At the TPSS level, hcp Pd (space group P63/mmc) (remark: doubtful) shows a mean Fermi velocity of 2.305 10⁵ m/s. At the HISS level, AgSn (space group Cmcm) (remark: doubtful) shows a mean Fermi velocity of 11.06 10⁵ m/s. At the r2SCAN+SOC level, Ba<sub>2</sub>SrSc (space group P4mm) (remark: doubtful) shows a mean Fermi velocity of 1.967 10⁵ m/s. At the HSE12s level, CuZn<sub>2</sub>Si (space group Pmm2) (fixed CuZn<sub>2</sub>Al cell) (remark: doubtful) shows a mean Fermi velocity of 9.031 10⁵ m/s. According to optB88-vdW, zirconium monosulfide (space group P4/nmm) (under biaxial strain of +1.6% in the (110) plane, other dimensions fixed) (remark: doubtful) has a mean Fermi velocity of 4.422 10⁵ m/s. At the r²SCAN level, 1T-palladium diselenide (pressure: 5 GPa) (remark: doubtful) shows a mean Fermi velocity of 5.809 10⁵ m/s. According to WC, ZrZn (space group P4/mmm) (remark: doubtful) has a mean Fermi velocity of 2.935 10⁵ m/s, a Drude plasma energy (mean over directions) of 1.931 eV, a Drude plasma energy (in the basal plane) of 1.934 eV, a Drude plasma energy (along c) of 1.923 eV, a resistivity times mean free path, ρλ (mean over directions) of 53.10 10⁻¹⁶ Ω m² and a resistivity times mean free path, ρλ (in the basal plane) of 52.93 10⁻¹⁶ Ω m². At the optPBE-vdW level, ScZrRuCo (space group P4mm) (-1.2% equibiaxial strain in (100)) (remark: doubtful) shows a mean Fermi velocity of 3.419 10⁵ m/s. According to GGA-PBEsol, ZnPtPd2 (space group P4/mmm) (remark: doubtful) has a mean Fermi velocity of 3.661 10⁵ m/s. At the HSEsol level, In<sub>2</sub>AuAg (space group Fm-3m) (fixed Mg<sub>2</sub>AuAg cell) (remark: doubtful) shows a mean Fermi velocity of 11.96 10⁵ m/s. According to HSE, La<sub>2</sub>RuSe (space group R-3m) (remark: doubtful) has a mean Fermi velocity of 1.881 10⁵ m/s. At the LDA level, IrCu<sub>3</sub> (space group Pm-3m) shows a mean Fermi velocity of 3.804 10⁵ m/s. At the r2SCAN+SOC level, LaInZnSn (space group Pmmm) (remark: doubtful) shows a mean Fermi velocity of 6.442 10⁵ m/s. According to rSCAN, Sr<sub>2</sub>NiCu (space group R3m) (fixed Sr<sub>2</sub>AuCu cell) (remark: doubtful) has a mean Fermi velocity of 3.887 10⁵ m/s. According to LDA+SOC, SrLiCu<sub>2</sub> (space group R-3m) has a mean Fermi velocity of 5.809 10⁵ m/s. According to LDA, Ni<sub>2</sub>AuAl (space group P4/mmm) (fixed Ni<sub>2</sub>AuGa cell) has a mean Fermi velocity of 2.830 10⁵ m/s and a largest spin moment on one atom of 0.000 μB. According to rSCAN, titanium (space group P6/mmm) has a mean Fermi velocity of 2.250 10⁵ m/s. At the TM level, Mg2ZrIn (space group P4/mmm) (remark: doubtful) shows a mean Fermi velocity of 4.221 10⁵ m/s. According to LDA, WTi (space group Fd-3m) (remark: doubtful) has a mean Fermi velocity of 4.245 10⁵ m/s. According to WC, LuLaO2 (space group R-3m) (remark: doubtful) has a mean Fermi velocity of 4.360 10⁵ m/s. According to GGA-PBEsol, Y<sub>2</sub>AuIn (space group P4/mmm) (remark: doubtful) has a mean Fermi velocity of 4.272 10⁵ m/s. At the GGA-PBEsol level, L12 Ni3Ge (space group Pm-3m) (-3% biaxial strain in the (111) plane) shows a mean Fermi velocity of 1.545 10⁵ m/s, an energy relative to the unstrained cell of 29.11 meV/atom and a mean in-plane stress, positive in tension of -15.10 GPa. At the AM05 level, TiZnIn2 (space group P4/mmm) (on the lattice of ScZnIn2) (remark: doubtful) shows a mean Fermi velocity of 5.160 10⁵ m/s. At the r²SCAN level, Mg<sub>2</sub>ScZn (space group P4mm) (remark: doubtful) shows a mean Fermi velocity of 4.201 10⁵ m/s.